{"formula": "Cs2CaPaS4", "sg": "P2/m", "xc": "r2SCAN+rVV10", "formation enthalpy [eV per atom]": -1.9}
{"formula": "orthorhombic Sc3RuB7", "sg": "Cmcm, No. 63", "xc": "r²SCAN", "formation enthalpy [eV per atom]": -0.8}
{"formula": "monoclinic Ca2LaUO6", "sg": "Pc, No. 7", "xc": "r2SCAN+U", "formation enthalpy [eV per atom]": -3.6}
{"formula": "tetragonal Mg2CuGa8", "sg": "P4/mmm, No. 123", "xc": "r²SCAN", "formation enthalpy [eV per atom]": 0.0}
{"formula": "tetragonal LaMgSb2", "sg": "P4/nmm, No. 129", "xc": "r2SCAN+rVV10", "formation enthalpy [eV per atom]": -0.9}
{"formula": "tetragonal Ba2CuAu3As4", "sg": "P-4m2, No. 115", "xc": "r²SCAN", "formation enthalpy [eV per atom]": -0.6}
{"formula": "Mg3Ag4Zn2", "sg": "C2/m", "xc": "r²SCAN", "formation enthalpy [eV per atom]": -0.1}
{"formula": "WCo3", "sg": "I4/mmm", "xc": "r²SCAN", "formation enthalpy [eV per atom]": 0.1}
{"formula": "monoclinic CsGaPu2Cl8", "sg": "P2/m, No. 10", "xc": "r2SCAN+rVV10", "formation enthalpy [eV per atom]": -2.1}
{"formula": "LaNiRhGa2", "sg": "P4/nmm", "xc": "r²SCAN", "formation enthalpy [eV per atom]": -0.7}
{"formula": "tetragonal Sc4Ru3Rh", "sg": "I4/mmm, No. 139", "xc": "r²SCAN", "formation enthalpy [eV per atom]": -0.7}
{"formula": "La3IrPt2Sn3", "sg": "P-62m", "xc": "r²SCAN", "formation enthalpy [eV per atom]": -1.1}